- amorphous MoO3 with 4.1 OH per nm² (a model of molybdenum's native oxide), reaction [C2H5O]* + MoO2Cl2 → Cl* + [C2H5O]MoO2Cl at a full inhibitor layer of ethanol (bound by EtOH + OH* → C2H5O* + H2O; 3.4 per nm²), less one molecule per cell,, 1.46 nm² cell: ωB97M-V//r2SCAN+rVV10 (remark: not checked against measurements; from a constrained structure, not a true saddle; one patch of a glass that a learned potential made; the constraint may raise the top; the products lie above the transition state) transition-state energy (relative to the separated reactants) -0.60 eV
- amorphous HfO2 with 6.7×10¹⁴ OH/cm², reaction [C6H6N]* + Hf(OiPr)4 → OiPr* + [C6H6N]Hf(OiPr)3 (Hf(OiPr)4 = tetraisopropoxohafnium) at a full inhibitor layer of aniline (bound by aniline + OH* → C6H6N* + H2O; 4.2 per nm²), cell footprint 1.19 nm²: ωB97M-V//r2SCAN+rVV10 (remark: not checked against measurements; from a constrained structure, not a true saddle; one patch of a glass that a learned potential made) transition-state energy (relative to the separated reactants) 0.11 eV
- clean Ru(0001), reaction Ru(tmm)(CO)3 → C7H5O3Ru* + H* (by C-H scission; Ru(tmm)(CO)3 = tricarbonyl(trimethylenemethane)ruthenium) at a full inhibitor layer of (dimethylamino)dimethyl(octyl)silane (bound by SiMe2(nOct)(NMe2) → SiC12H28N* + ½ H2; 1.9 per nm²), less one molecule per cell,, cell footprint 1.57 nm²: optB88-vdW//r2SCAN+rVV10 (remark: not checked against measurements; the reference layer relaxed to a lower form; the top may be a constrained point on the way into the layer) transition-state energy (relative to the separated reactants) -0.60 eV, shift of the transition-state energy by the inhibitor (inhibited less uninhibited surface, each at its best site) 2.13 eV
- native oxide of tungsten, modeled as amorphous WO3 with 4.1 OH per nm², reaction O-[C6H11]* + MoO2Cl2 → O-MoOCl2(O[C6H11])* at a full inhibitor layer of 3-hexyne (bound by hexyne + H* → C6H11*; 2.7 per nm²), cell footprint 1.46 nm²: r2SCAN+rVV10 (remark: not checked against measurements; a surface atom is drawn up, over an unknown barrier; from a constrained structure, not a true saddle; its electronic state is in doubt; one patch of a glass that a learned potential made) transition-state energy (relative to the separated reactants) 2.05 eV, activation barrier (from the adsorbed state) 2.55 eV